Compound; Space group; Theory; Result
BaMg9In2; I41/amd; r²SCAN; "bare conduction-electron plasma energy Ep 3.04 eV; smallest eigenvalue of the unscreened plasma frequency tensor 2.62 eV; lowest plasmon excitation energy 10.44 eV; Q_LSP (−ε′/ε″) at 633 nm 0.78; opaque-surface solar absorptance α_sol 26 %; luminous transmittance of a 10 nm thick film 17 %"
C9H12Cu2N8O3; P-1; r2SCAN+rVV10; "elastic stiffness C44 10.4 GPa; elastic stiffness C55 10.2 GPa; elastic stiffness C66 10.8 GPa; elastic stiffness C14 -0.6 GPa; elastic stiffness C15 -6.7 GPa; elastic stiffness C16 -0.7 GPa"
YRuGa; Pnma; r²SCAN; "unscreened plasma frequency 3.16 eV; √⟨v_F²⟩ 3.17 ×10⁵ m/s; interconnect figure of merit ρλ 16.7 ×10⁻¹⁶ Ω m²; minimum plasma frequency 2.57 eV; largest intraband plasma frequency 3.57 eV; ρλ along the most favorable axis 12.9 ×10⁻¹⁶ Ω m²"
CaRhB; P4/nmm; r2SCAN+rVV10; "bare conduction-electron plasma energy Ep 1.87 eV; smallest eigenvalue of the unscreened plasma frequency tensor 1.57 eV; lowest plasmon excitation energy 9.59 eV; Q_LSP (−ε′/ε″) at 633 nm 0.18; opaque-surface solar absorptance α_sol 48 %; luminous transmittance of a 10 nm thick film 45 %"
BaMgAl; I4/mmm; r²SCAN; "Ba 5d PDOS at EF (states/eV/Ba atom) 0.98; Al 3p PDOS at EF (states/eV/Al atom) 0.41"
Ag2AlCr2S6; C2/m; r²SCAN; bulk elastic modulus 64 GPa
TaWCr4; F-43m; r²SCAN; "μ0M 0.084 T; spin polarization at EF 14 %"
Na3Pb2NbS6; C2/m; r²SCAN; "average QTAIM atomic volume of Na 9.6 Å^3; average QTAIM atomic volume of Pb 23.4 Å^3; average QTAIM atomic volume of Nb 12.5 Å^3; average QTAIM atomic volume of S 31.0 Å^3"
Mg4Rh2CuAu; R-3m; r²SCAN; "average QTAIM atomic volume of Mg 5.3 Å^3; average QTAIM atomic volume of Rh 26.8 Å^3; average QTAIM atomic volume of Cu 20.5 Å^3; average QTAIM atomic volume of Au 27.3 Å^3"
Cu2ZnGa; Pmmn; r²SCAN; ρλ along the worst axis 10.8 ×10⁻¹⁶ Ω m²
C7H4N2O2S2; P2_1/c; r2SCAN+rVV10; mean atomic volume 12 Å3/atom
Li3PaV2Te6; C2/m; r2SCAN+rVV10; "hole band mass in a direction inclined at 19° to [001] 4.8 m_e; hole eff. mass (19° from bc-plane normal) 5.5 m_e; mh* (∥ b) 9.2 m_e"